Simulation summary

- gas-phase silylation NbCp(CO)4 + SiH4 → Nb(SiH3)(CO)4 + CpH: r2SCAN-D4 on a saddle from the learned potential OrbMol-v2 (remark: not checked against measurements; DFT didn't confirm this saddle) electronic energy change from the separated reactants to the transition structure on the singlet potential energy surface 292.6 kJ/mol
- Cu interstitial transport along the (0001) twin in WC-structured TaN: DFT (PBEsol) (remark: not checked against measurements; a path might leave an antisite behind) excess migration barrier over bulk for the easiest direction -0.09 eV, migration barrier in the easiest direction minus the bulk's, plus the segregation energy -0.14 eV
- H<sub>2</sub>O* → OH* + H* on Ru(10-15) already carrying 5.9 × 10¹⁴ C<sub>2</sub>H<sub>5</sub>/cm², cell cross-section 1.35 nm^2: harmonic transition-state theory on rev-vdW-DF2 (remark: this method missed its lab check on clean surfaces' barriers; the layer has a lower arrangement that the search missed; the search may have missed a lower arrangement of the layer; any barrier to entering the layer is left out) log10 γ (reaction probability per gas-phase collision with the surface, no blocking by the layer, 300 °C) -4.2
- C (Fd-3m), B on C's site next to S on C's site, charge 0, spin 1/2, about Cs symmetry, nucleus: B with 3 C at 1.55 to 1.56 Å and 1 S at 1.72 Å, part of the defect, 1.72 Å from the atom with the most spin: hybrid DFT (HSE06) (remark: in a test radical the isotropic part was over 25% off the all-electron value) A(¹¹B) principal value (smallest in magnitude) -4.96 MHz, middle ¹¹B hyperfine tensor eigenvalue (ordered by magnitude) -7.08 MHz, ¹¹B principal hyperfine component A<sub>zz</sub> (largest in magnitude) -8.09 MHz, part of the ¹¹B hyperfine constant a<sub>iso</sub> due to core-electron spin polarization 1.35 MHz
- clean m-HfO<sub>2</sub>(001), surface Hf atom (bonded to 5 O, and to O of the adsorbate; 1.3 Å below the adsorbate-free surface's top heavy atom) beside intact adsorbed Mo(CO)6, adsorbate coverage of 0.95 per nm²: r2SCAN on r2SCAN+rVV10 geometries (remark: the surface is metastable, as it has a lower form; a bond of the surface opens) ground-state QTAIM charge of Hf 2.62 e, net Bader charge of the core-ionized hafnium atom, core-hole charge included 2.76 e
- Ga7AlAs8 (F-43m), Cr on Ga's site, an ordered alloy, on the 4a site with 4 As neighbours at a mean 2.46 Å, with the pure elements as reservoirs: r2SCAN with HSE06 band edges (remark: not checked against measurements) defect formation energy with E<sub>F</sub> halfway between the VBM and CBM 1.55 eV, thermodynamically stable charge state at E<sub>F</sub> = E<sub>VBM</sub> + E<sub>g</sub>/2 0.00 e
- amorphous indium gallium zinc oxide with an atomic ratio of In:Ga:Zn = 5:1:3, Zn atom (bonded to 4 O at 1.90 to 2.00 Å), quenched, defect-free, sample ID 6: r2SCAN with semicore states (remark: such values missed their lab check; a learned potential made the glass) ⁶⁷Zn NMR quadrupolar coupling parameter C_Q -20.4 MHz
- amorphous gallium zinc oxide with an atomic Ga:Zn ratio of 1:1, Zn atom (with a share of the trapped electrons; neighbours O at 1.95, 2.09 and 2.14 Å; H at 2.18 Å; nearest metal Ga at 2.47 Å; 2.08 Å from the defect) at an O vacancy holding one H (charge -1; as H on metal; the missing O was bonded to 2 Ga and 1 Zn; nearest metals Ga at 1.9 Å, Zn at 2.1 Å, Ga at 2.6 Å, Zn at 3.0 Å and Zn at 3.1 Å): DFT (r2SCAN) (remark: such values missed their lab check; a learned potential made the glass; metals trap two of the electrons) ⁶⁷Zn NMR quadrupolar coupling parameter C_Q 38.7 MHz, electric-field-gradient (EFG) asymmetry η 0.66
- Ti substituting for Al at the coincidence interface of Al3Sc(111) with Ti-terminated TiN(111), interfacial solute density of one atom per 0.87 nm², 1:4 surface cells in coincidence at 0°, TiN side strained by -3.4% and -3.4%: DFT (r2SCAN) (remark: this method missed its lab check; an idealized interface, with no sites tried inside the TiN; the conductor would break within itself first) Rice-Wang embrittlement energy per solute atom, signed negative for embrittlers and positive for cohesion enhancers, solute ending up on the Al<sub>3</sub>Sc fracture surface 0.06 eV, solute effect on work of separation, ΔW<sub>sep</sub> per unit area, solute on the Al<sub>3</sub>Sc cleavage surface 0.01 J/m²
- amorphous indium gallium zinc oxide with an atomic ratio of In:Ga:Zn = 1:1:2, O atom (bonded to 2 In and 1 Ga; 2.50 Å from the defect) at interstitial H (charge +1; as a hydroxyl; nearest metals Zn at 2.4 Å, In at 2.6 Å, In at 2.7 Å, Zn at 2.9 Å and Zn at 3.0 Å): LAK on r2SCAN geometries (remark: such values missed their lab check; a learned potential made the glass) ¹⁷O quadrupole coupling C_Q (eQV_zz/h) 4.12 MHz
- clean Ir(111), ordered monolayer of the thiol C12H23F3S (R-SH → RS* + ½ H2, R = 12,12,12-trifluorododecyl), coverage 4.49 molecules nm⁻², 2 per surface cell: r2SCAN+rVV10 on rev-vdW-DF2 geometries (remark: this kind of calculation missed its lab check; such changes were mostly too negative) work function difference (coated minus uncoated) -0.26 eV
- aluminum nitride (AlN), Hf-on-Al substitution next to a Sc-on-Al substitution, charge 0, spin 1/2, about C1 symmetry, nucleus: Al with 4 N at 1.88 to 1.89 Å, 5.4 Å from the atom with the most spin: hybrid DFT (HSE06) (remark: the isotropic part lacks core polarization) smallest-magnitude principal value of the ²⁷Al hyperfine tensor 18.3 MHz, intermediate-magnitude principal value of the ²⁷Al hyperfine tensor 18.5 MHz, largest-magnitude principal value of the ²⁷Al hyperfine tensor 21.0 MHz